crystal	space group	case	method	result
TiZrBa2O6	Pmm2	under 6 GPa	PBEsol	longest distance from Ba to its first shell of neighbours 2.941 Å; change in volume -3.611 %
ZnCd2O3	P-6m2	-	SevenNet-0 (machine-learned potential)	bulk modulus 113 GPa